First-principles data

4H-SiC in P63mc, Nb on Si's site, 4H polytype, quasi-cubic (k) Si site, charge +1 by DFT-HSE06 (remark: from a small supercell, whose images affect the defect strongly) => radial distance R of the 3 nearest C atoms from Nb 2.00 Å, k$_{stretch}$(Nb–C) for the 3 nearest C atoms 15.8 eV/Å², 4th shortest Nb–C interatomic distance 2.03 Å, Nb–C stretching force constant for the 4th nearest C atom 14.0 eV/Å²